DFT results

red bronze KMo3O9 in C2/m by AM05 → spin moment of molybdenum 0.00 μB
MoOCl2 in #12 by PBE+D3 → spin moment of molybdenum 0.00 μB
Mo5Ge3 in P63/mcm by BEEF-vdW → spin moment of molybdenum 0.00 μB
MoI2 in #64 by HSE06+D3 → spin moment of molybdenum 0.00 μB